Computed values

amorphous In2O3, In atom (bonded to 6 O; 2.03 Å from the defect) at an O vacancy (charge +2; the missing O was bonded to 3 In; nearest metals In at 2.0 Å, In at 2.1 Å, In at 2.2 Å, In at 3.4 Å and In at 3.6 Å) | HSE06 on r2SCAN geometries (remark: such values missed their lab check, which had only other elements; a learned potential made the glass) | C_Q (e²qQ/h) of ¹¹⁵In 151 MHz
non-crystalline In–Ga–Zn oxide with [In]:[Ga]:[Zn] = 1:4:1, In atom (bonded to 5 O at 2.05 to 2.44 Å), quenched structure 7, no defects | LAK on r2SCAN geometries (remark: such values missed their lab check, which had only other elements; a learned potential made the glass) | C_Q (e²qQ/h) of ¹¹⁵In -289 MHz
amorphous oxide of In and Zn in the atomic ratio 2:1, In atom (bonded to 5 O at 2.06 to 2.17 Å), quenched structure 4, no defects | LAK on r2SCAN geometries (remark: such values missed their lab check, which had only other elements; a learned potential made the glass) | C_Q (e²qQ/h) of ¹¹⁵In -142 MHz
amorphous oxide of In and Ga in the atomic ratio 3:1, In atom (bonded to 6 O; 3.18 Å from the defect) at interstitial H (charge -1; as a hydroxyl; nearest metals In at 2.5 Å, In at 2.5 Å, In at 2.6 Å, In at 2.8 Å and In at 3.2 Å) | LAK on r2SCAN geometries (remark: such values missed their lab check, which had only other elements; a learned potential made the glass; metals trap two of the electrons, and in HSE06 such forms are almost never as stable as charge +1; includes a lasting rearrangement of the glass) | C_Q (e²qQ/h) of ¹¹⁵In 202 MHz
non-crystalline In–Ga–Zn oxide with [In]:[Ga]:[Zn] = 2:1:3, In atom (bonded to 6 O; 3.64 Å from the defect) at interstitial H (charge +1; as a hydroxyl; nearest metals In at 2.6 Å, Ga at 2.6 Å, In at 2.7 Å, In at 3.1 Å and In at 3.2 Å) | LAK on r2SCAN geometries (remark: such values missed their lab check, which had only other elements; a learned potential made the glass; includes a lasting rearrangement of the glass) | C_Q (e²qQ/h) of ¹¹⁵In 219 MHz
non-crystalline In–Ga–Zn oxide with [In]:[Ga]:[Zn] = 4:1:1, In atom (bonded to 6 O; 2.60 Å from the defect) at interstitial H (charge +1; as a hydroxyl; nearest metals In at 2.5 Å, In at 2.6 Å, In at 2.6 Å, In at 2.7 Å and Ga at 2.8 Å) | r2SCAN (remark: such values missed their lab check, which had only other elements; a learned potential made the glass) | C_Q (e²qQ/h) of ¹¹⁵In -70 MHz | asymmetry parameter of the nuclear quadrupole interaction 0.47
amorphous oxide of In and Zn in the atomic ratio 5:1, In atom (bonded to 5 O; 2.47 Å from the defect) at interstitial H (charge -1; as H on metal; nearest metals In at 1.7 Å, In at 2.5 Å, In at 3.1 Å, In at 3.3 Å and In at 3.4 Å) | r2SCAN (remark: such values missed their lab check, which had only other elements; a learned potential made the glass; usually not the lowest form at this charge; includes a lasting rearrangement of the glass) | C_Q (e²qQ/h) of ¹¹⁵In -198 MHz | asymmetry parameter of the nuclear quadrupole interaction 0.46
amorphous In-Zn oxide (In:Zn = 1:2), In atom (bonded to 5 O; to 6 O without the defect; 2.42 Å from the defect) at an O vacancy with one H 2.4 Å away (charge -1; as H on metal; the missing O was bonded to 2 In and 2 Zn; the metals nearest to the vacant site are In at 1.8 Å, Zn at 2.2 Å, In at 2.4 Å, Zn at 2.4 Å and Zn at 3.5 Å) | r2SCAN (remark: such values missed their lab check, which had only other elements; a learned potential made the glass; it may ionize in a larger cell; metals trap two of the electrons, and in HSE06 such forms are almost never as stable as charge +1) | C_Q (e²qQ/h) of ¹¹⁵In 228 MHz | asymmetry parameter of the nuclear quadrupole interaction 0.10
amorphous oxide of In and Ga in the atomic ratio 2:1, In atom (bonded to 5 O at 2.04 to 2.24 Å), quenched structure 3, no defects | LAK on r2SCAN geometries (remark: such values missed their lab check, which had only other elements; a learned potential made the glass) | C_Q (e²qQ/h) of ¹¹⁵In -162 MHz
amorphous InGaZnO4 quenched at 3 K/ps, In atom (neighbours O at 2.11, 2.13, 2.17, 2.20, 2.28 and 2.44 Å; nearest metal Zn at 3.05 Å; 2.27 Å from the defect) at an O vacancy (charge +2; the missing O was bonded to 2 In and 2 Zn; nearest metals Zn at 2.1 Å, In at 2.2 Å, In at 2.3 Å, Zn at 2.5 Å and Ga at 2.7 Å) | LAK on r2SCAN geometries (remark: such values missed their lab check, which had only other elements; a learned potential made the glass; includes a lasting rearrangement of the glass; the sign means little, as η is near 1) | C_Q (e²qQ/h) of ¹¹⁵In 134 MHz | asymmetry parameter of the nuclear quadrupole interaction 0.92
amorphous In-Ga-Zn oxide (In:Ga:Zn = 2:3:1), In atom (bonded to 6 O at 2.08 to 2.30 Å), defect-free, quenched sample 5 | r2SCAN with semicore states (remark: such values missed their lab check, which had only other elements; a learned potential made the glass; the sign means little, as η is near 1) | C_Q (e²qQ/h) of ¹¹⁵In -269 MHz
non-crystalline In–Ga–Zn oxide with [In]:[Ga]:[Zn] = 10:1:1, In atom (bonded to 5 O; to 6 O without the defect; 2.77 Å from the defect) at an O vacancy (charge +2; the missing O was bonded to 3 In and 1 Ga; nearest metals Ga at 2.2 Å, In at 2.3 Å, In at 2.8 Å and Ga at 3.9 Å) | HSE06 on r2SCAN geometries (remark: such values missed their lab check, which had only other elements; a learned potential made the glass; includes a lasting rearrangement of the glass) | C_Q (e²qQ/h) of ¹¹⁵In -285 MHz
non-crystalline In–Ga–Zn oxide with [In]:[Ga]:[Zn] = 3:2:1, In atom (bonded to 6 O; 2.64 Å from the defect) at interstitial H (charge +1; as a hydroxyl; nearest metals Ga at 2.5 Å, In at 2.6 Å, In at 2.8 Å, In at 3.1 Å and In at 3.3 Å) | r2SCAN (remark: such values missed their lab check, which had only other elements; a learned potential made the glass) | C_Q (e²qQ/h) of ¹¹⁵In -61 MHz | asymmetry parameter of the nuclear quadrupole interaction 0.66
non-crystalline In–Ga–Zn oxide with [In]:[Ga]:[Zn] = 5:1:6, In atom (neighbours O at 2.03, 2.03 and 2.10 Å; H at 1.73 Å; nearest metal Zn at 3.25 Å; 1.73 Å from the defect) at an O vacancy holding one H (charge +1; as H on metal; the missing O was bonded to 2 In and 2 Zn; nearest metals Zn at 2.0 Å, In at 2.1 Å, In at 2.1 Å, Ga at 3.7 Å and Ga at 3.7 Å) | HSE06 on r2SCAN geometries (remark: such values missed their lab check, which had only other elements; a learned potential made the glass; includes a lasting rearrangement of the glass) | C_Q (e²qQ/h) of ¹¹⁵In -283 MHz | asymmetry parameter of the nuclear quadrupole interaction 0.80
non-crystalline In–Ga–Zn oxide with [In]:[Ga]:[Zn] = 3:1:1, In atom (neighbours O at 2.15, 2.18, 2.21, 2.23, 2.24 and 2.29 Å; nearest metal Zn at 3.14 Å; 2.35 Å from the defect) at interstitial H (charge +1; as a hydroxyl; nearest metals In at 2.4 Å, Zn at 2.5 Å, Zn at 2.6 Å, In at 2.6 Å and In at 2.6 Å) | HSE06 on r2SCAN geometries (remark: such values missed their lab check, which had only other elements; a learned potential made the glass) | C_Q (e²qQ/h) of ¹¹⁵In 192 MHz | asymmetry parameter of the nuclear quadrupole interaction 0.16
amorphous oxide of In and Ga in the atomic ratio 1:2, In atom (bonded to 5 O at 2.09 to 2.32 Å), quenched structure 5, no defects | r2SCAN with semicore states (remark: such values missed their lab check, which had only other elements; a learned potential made the glass; the sign means little, as η is near 1) | C_Q (e²qQ/h) of ¹¹⁵In 219 MHz